CH2 adsorbed on Ru(0001) precovered with 1.9 (MeCp) per nm² (1.59 nm² cell) was studied in optB88-vdW//rev-vdW-DF2 (remark: the same calculation in rev-vdW-DF2 missed its lab check on clean surfaces; the clean surface's cell may differ in width), where its change in adsorption energy relative to the clean surface (positive = weaker binding) equals 0.09 eV.
Within RPBE//rev-vdW-DF2, atomic hydrogen adsorbed on the Ir(111) surface at a cyclopentadienyl precoverage of 1.9 nm⁻² (1.61 nm² cell) (remark: the same calculation in rev-vdW-DF2 missed its lab check on clean surfaces; the layer has a lower arrangement that the search missed; the clean surface's cell may differ in width) is found to have a change in adsorption energy relative to the clean surface (positive = weaker binding) of 0.02 eV.
Within RPBE//rev-vdW-DF2, SiH4 adsorbed at 3.4 acac nm⁻² precoverage on the Si-terminated CoSi2(111) surface (1.49 nm² cell, acac: acetylacetonate) (remark: the same calculation in rev-vdW-DF2 missed its lab check on clean surfaces; the surface itself rearranges; the layer rearranges into a lower form than its reference; the layer has a lower arrangement that the search missed; the clean surface's cell may differ in width) is found to have a change in adsorption energy relative to the clean surface (positive = weaker binding) of 0.00 eV.
Within r2SCAN+rVV10//rev-vdW-DF2, the (CH3)3CNH2 adsorbate on Mo(110) precovered with acetylacetonate (acac) at an areal density of 2.3 nm⁻² (1.75 nm² cell, acac: acetylacetonate) (remark: the same calculation in rev-vdW-DF2 missed its lab check on clean surfaces; the layer has a lower arrangement that the search missed; the clean surface's cell may differ in width) is found to have a change in adsorption energy relative to the clean surface (positive = weaker binding) of 0.42 eV.
Rh(EtCp)(chd) adsorbed on Rh(211) precovered with 7.9 NH per nm² (1.78 nm² cell, chd: 1,3-cyclohexadiene) was studied in rev-vdW-DF2 (remark: this method missed its lab check on clean surfaces; an adsorbate's ring lies on the surface, and has nearly left its metal; it binds differently on the clean surface), where its change in adsorption energy relative to the clean surface (positive = weaker binding) equals 2.59 eV.